First-principles data

- orthorhombic Ca2AgZn intermetallic [#38]: PET-MAD-S 1.6 (machine-learned potential) bulk elastic modulus 36 GPa
- cubic zirconium tantalum carbide (ZrTa3C4) [#221]: PET-OMAD-S (machine-learned potential) bulk elastic modulus 283 GPa